Calculated properties

amorphous Si3N4 bearing 4.3 NH2 groups and 4.3 NH groups per square nanometer, surface Si atom (bonded to 4 N; 3.6 Å below the adsorbate-free surface's top heavy atom) beside intact adsorbed Hf(NMe2)4, areal coverage of 0.86 per square nanometer
functional: r2SCAN+rVV10
remark: one small patch, and a learned potential made the glass; the surface is metastable, as it has a lower form; a bond of the surface opens
shortest Si–N bond: 1.73 Å
d_max(Si–N): 1.77 Å

bare Mo(110), Si atom (in C5H15N2Si; bonded to 2 N and C, and to 2 Mo of the surface) of reacted SiMe2(NMe2)2 (split into C5H15N2Si (on Mo) and CH3 (on Mo)), coverage 0.89 per nm²
functional: r2SCAN+rVV10
remark: other products may be lower
shortest Si–N bond: 1.74 Å
d_max(Si–N): 1.86 Å
Si-C bond distance: 1.90 Å
length of the shortest bond from silicon to surface molybdenum: 2.65 Å
maximum bond length r_max(Si–Mo_surf): 2.73 Å
height above the topmost non-hydrogen atom of the adsorbate-free surface: 2.5 Å

Ir(111), with a quarter layer of O in fcc hollows (2×2), Si atom (in C6H19N3Si; bonded to 3 N, and to O of the surface) of reacted SiH(NMe2)3 (rearranged), coverage 0.98 per nm²
functional: r2SCAN+rVV10
remark: other products may be lower
shortest Si–N bond: 1.70 Å
d_max(Si–N): 1.87 Å
d(Si–O_surf): 1.57 Å
height above the topmost non-hydrogen atom of the adsorbate-free surface: 1.8 Å

amorphous InGaZnO4 with 6.9 OH groups/nm², Si atom (bonded to 2 N and 2 C) of intact adsorbed SiMe2(NMe2)2, areal coverage of 0.86 per square nanometer
functional: r2SCAN+rVV10
remark: one small patch, and a learned potential made the glass; the surface is metastable, as it has a lower form; a bond of the surface opens
shortest Si–N bond: 1.75 Å
d_max(Si–N): 1.82 Å
shortest Si–C bond: 1.85 Å
d_max(Si–C): 1.86 Å
height above the topmost non-hydrogen atom of the adsorbate-free surface: 2.3 Å